Computed values

Within LDA on r2SCAN+rVV10 geometries, a free-standing (001) film of 6 cation layers cut from polar orthorhombic (Pca21) HfO2 (polar axis c, with 1 × (F⁻ added on the positive face and H⁺ added on the negative face) per 26 Å² cell) (remark: not checked against measurements; sensitive to the arrangement of H) is found to have an E_vac at the face with positive polarisation charge referenced to E_vac at the face with negative polarisation charge of -0.05 eV.
a free-standing (001) slab of polar orthorhombic (Pca21) Hf0.5Zr0.5O2 with 2 cation layers (c-axis polarization, alternating hafnium and zirconium planes, uptake of 2 H2O per face, negative face gaining 1 H⁺ from the positive face, both per 26 Å² cell) was studied in HSE06 on r2SCAN+rVV10 geometries (remark: not checked against measurements; sensitive to the arrangement of H), where its E_vac at the face with positive polarisation charge referenced to E_vac at the face with negative polarisation charge equals -0.14 eV.